Computed values

the (010) CaMnF<sub>6</sub> surface [No. 12] (11.4 Å film) was studied in DFT-LDA, where its ionization energy equals 7.5 eV.

A sheet of SnHfSe3 [P21/m] (2 layers) was studied in r2SCAN+rVV10, where its ionization energy equals 5.1 eV.

A neutral sulfur vacancy (VS) (next to 2 In and 1 Sc) in a sheet of ScInS<sub>3</sub> (20-atom cell) was studied in DFT (PBEsol) (remark: doubtful), where its ionization energy equals 6.3 eV.

Se substituting for P in a sheet of CaPS3 (1 in 6) was studied in PBEsol+D3(BJ) (remark: doubtful: the cell's symmetry or starting geometry may have kept it from a lower structure), where its ionization energy equals 5.9 eV.

the (110) Sr<sub>2</sub>ZnPAs surface [No. 36] (8.2 Å film) was studied in r2SCAN meta-GGA, where its ionization energy equals 3.0 eV.

Within HISS+SOC, the (100) zircon-type LuVO<sub>4</sub> surface [No. 141] (3.5 Å film) is found to have an ionization energy of 8.8 eV.

Within HSE06 hybrid DFT, the (101) BaCaPb surface [No. 129] (8.9 Å film) is found to have an ionization energy of 3.7 eV.

Within mBEEF, the (100) NaBGeO<sub>4</sub> surface [No. 82] (4.8 Å film) is found to have an ionization energy of 6.3 eV.